{"compound": "bare Co(0001)", "system": "surface Co atom (bonded to 9 Co, and to Ga of the adsorbate; level with the adsorbate-free surface's top heavy atom; one of 2 alike) beside intact adsorbed GaMe3, coverage 1.19 per nm²", "method": "RPBE ΔSCF on r2SCAN+rVV10 geometries", "remark": "its lab check passed, but had no case like this; its calibration, in a metal, may not carry over; at best metastable, as a reacted form is lower; about the mean of a spin-split line", "Co 2p3/2 core-level binding energy (CLBE, Fermi-level reference, aligned to one measured peak) [eV]": 778.15}